Computed values

At the r²SCAN level, ullmannite-type PdSbTe (remark: metallic, and in good metals electrons carry most of the heat) shows an electronic thermal conductivity by Wiedemann Franz at 300 K of 25 W/(m K), a bulk over shear modulus of 2.39, a longitudinal sound speed of 4.03 km/s, a transverse sound speed of 2.09 km/s, a mean sound speed of 2.34 km/s, a Debye temperature of 241 K and a minimum lattice thermal conductivity of 0.55 W/(m K).

At the r²SCAN level, rhombohedral Cu2CaSi (space group R-3m) (remark: metallic, and in good metals electrons carry most of the heat) shows an electronic thermal conductivity by Wiedemann Franz at 300 K of 43 W/(m K), a bulk over shear modulus of 1.97, a longitudinal sound speed of 5.24 km/s, a transverse sound speed of 2.88 km/s, a mean sound speed of 3.21 km/s, a Debye temperature of 366 K and a minimum lattice thermal conductivity of 0.90 W/(m K).

At the r²SCAN level, rhombohedral scandium trialuminide (space group R-3m) (remark: metallic, and in good metals electrons carry most of the heat) shows an electronic thermal conductivity by Wiedemann Franz at 300 K of 51 W/(m K), a bulk over shear modulus of 1.33, a longitudinal sound speed of 7.74 km/s, a transverse sound speed of 4.74 km/s, a mean sound speed of 5.23 km/s, a Debye temperature of 604 K and a minimum lattice thermal conductivity of 1.4 W/(m K).

According to r²SCAN, B2 AuY (space group Pm-3m) (remark: metallic, and in good metals electrons carry most of the heat) has an electronic thermal conductivity by Wiedemann Franz at 300 K of 27 W/(m K), a bulk over shear modulus of 2.74, a longitudinal sound speed of 3.71 km/s, a transverse sound speed of 1.84 km/s, a mean sound speed of 2.06 km/s, a Debye temperature of 216 K and a minimum lattice thermal conductivity of 0.51 W/(m K).

According to r²SCAN, tetragonal SnRhPt2 (space group P4/mmm) (remark: metallic, and in good metals electrons carry most of the heat) has an electronic thermal conductivity by Wiedemann Franz at 300 K of 16 W/(m K), a bulk over shear modulus of 2.44, a longitudinal sound speed of 4.65 km/s, a transverse sound speed of 2.39 km/s, a mean sound speed of 2.68 km/s, a Debye temperature of 318 K and a minimum lattice thermal conductivity of 0.83 W/(m K).

At the r²SCAN level, orthorhombic Al9Pt3Ca2 (space group Cmcm) (remark: metallic, and in good metals electrons carry most of the heat) shows an electronic thermal conductivity by Wiedemann Franz at 300 K of 37 W/(m K), a bulk over shear modulus of 1.37, a longitudinal sound speed of 6.03 km/s, a transverse sound speed of 3.67 km/s, a mean sound speed of 4.05 km/s, a Debye temperature of 470 K and a minimum lattice thermal conductivity of 1.1 W/(m K).

According to r²SCAN, cubic IrSr2 (space group Fm-3m) (remark: metallic, and in good metals electrons carry most of the heat) has an electronic thermal conductivity by Wiedemann Franz at 300 K of 17 W/(m K), a bulk over shear modulus of 2.41, a longitudinal sound speed of 3.14 km/s, a transverse sound speed of 1.62 km/s, a mean sound speed of 1.81 km/s, a Debye temperature of 171 K and a minimum lattice thermal conductivity of 0.36 W/(m K).

At the r²SCAN level, tetragonal Ru2LaGeAs (space group I4mm) (remark: metallic, and in good metals electrons carry most of the heat) shows an electronic thermal conductivity by Wiedemann Franz at 300 K of 27 W/(m K), a bulk over shear modulus of 1.69, a longitudinal sound speed of 5.12 km/s, a transverse sound speed of 2.95 km/s, a mean sound speed of 3.27 km/s, a Debye temperature of 367 K and a minimum lattice thermal conductivity of 0.87 W/(m K).